First-principles data

- Ba2ZrTiO6 [P4/mmm]: PET-OMat-S (machine-learned potential) volume 14.1 Å³ per atom
- WO3 [Pm-3m], +0.8% biaxial strain in the (110) plane: HSEsol computed smallest direct gap 2.735 eV [experiment: unstrained WO3 (P21/c): smallest direct gap = 3.5 eV (direct optical gap, photoelectrochemical)]
- SnPtS2Se2, sheet: HSE03 computed band gap 1.91 eV
- SrMnSbF [P4/nmm]: GGA-PBEsol largest spin moment on one atom 3.512 μB